N2 over hydroxylated h-La2O3(0001) (hexagonal, 10.0 OH per nm²), molecular adsorbate, areal density 0.83 nm⁻²
functional: r2SCAN+rVV10
remark: one of several forms of this termination; the surface is metastable, as it has a lower form
shortest N(adsorbate)-La(surface) bond length: 3.19 Å
largest-magnitude change in N-N bond length on adsorption (signed): 0.001 Å